Formula, Space group, Theory, Result
tetragonal CrFe2Ir, I-4m2, r2SCAN meta-GGA, product of resistivity and electron mean free path along the least favourable axis 15.0 ×10⁻¹⁶ Ω m²; spin polarization P of the electric current 22 %
orthorhombic SrCo2GeN, Cmcm, r2SCAN meta-GGA, average atomic basin volume of strontium from Bader analysis 15.8 Å³; average atomic basin volume of cobalt from Bader analysis 13.1 Å³; average atomic basin volume of germanium from Bader analysis 18.5 Å³; average atomic basin volume of nitrogen from Bader analysis 12.9 Å³
monoclinic Rb2NaPuCl6, P21/c, r2SCAN+U, modulus of the Pu atomic spin moment with SO coupling 4.54 μB; total spin magnetization with SOC 4.85 μB per formula unit
PtH2Br4, P-1, r2SCAN+rVV10, conduction-band effective mass 0.78 mₑ